Calculations on Hg3Zn4Te7 (Cm) with HSE yield a volume per atom of 31.5 Å³ per atom.
With r2SCAN+rVV10, we obtain for Cu1 N2 (R-3m, no. 166) a volume per atom of 8.9 Å³ per atom.
Calculations on ordered MgGeP1.5As0.5 (C2, no. 5) with GGA-PBEsol yield a volume per atom of 22.6 Å³ per atom.
Calculations on Mg4 Ni1 Pt1 S8 (C2/m, no. 12) (+0.8% [100] uniaxial strain) with PET-OMAD-S (machine-learned potential) yield a volume per atom of 19.2 Å³ per atom.